First-principles data

1. amorphous SiO2 surface with an F coverage of 4.1 nm⁻², etch step (*O)3SiF + Cl(g) → (*O)2SiClF + *O• (Cl• breaking the Si-O back bond, from the Si side), initial Si site coordination: 1 F at 1.56 Å + 3 O at 1.61/1.62/1.63 Å, A_cell = 1.45 nm²: transition-state theory on RPBE//r2SCAN+rVV10 (remark: r2SCAN+rVV10 missed its lab check on barriers; one patch of a glass that a learned potential made; one site of one small amorphous model; semilocal DFT tends to lower or remove radicals' barriers; the surface is metastable, as it has a lower form; without the halogen atom's spin-orbit coupling) log10 of the rate of crossing the barrier in s⁻¹ (from the gas at 1 Torr, per free site, 25 °C) -13.1, log10 of the rate of crossing the barrier in s⁻¹ (from the gas at 1 Torr, per free site, 250 °C) -5.9, log10 of the rate of crossing the barrier in s⁻¹ (from the gas at 1 Torr, per free site, 600 °C) -1.9